When a C atom (bonded to H, N and C, and to C of the surface) of intact adsorbed pyridine on symmetrically dimerized bare diamond(100)(2×1) surface (surface concentration Γ = 0.99 nm⁻²) is calculated with r²SCAN ΔSCF on r²SCAN+rVV10 geometries (remark: not checked against measurements), the ΔEB(C 1s) vs. C bonded to H, N and C in gas-phase pyridine is -0.40 eV, the initial-state part of the C 1s shift (relative to C bonded to H, N and C in gaseous pyridine) is 1.10 eV and the final-state (screening) part of the C 1s shift (relative to C bonded to H, N and C in gaseous pyridine) is -1.50 eV.